1. Hf2Br5Cl (Amm2): vdW-DF3-opt2 theoretical bandgap 0.0 eV
2. I4P3SbZn4 (No. 8): PBEsol0 theoretical bandgap 1.2 eV
3. Zn3N2 (zinc nitride) (No. 167): LAK theoretical bandgap 0.4 eV [experiment: Zn3N2 (anti-bixbyite, Ia-3): optical gap 1.49 eV (direct; sputtered polycrystalline film with about 5 at.% oxygen, Tauc plot)]
4. Br2I4In2Ti (No. 12), at the lattice parameters of In2ZrBr2I4: HSE06 hybrid DFT theoretical bandgap 1.6 eV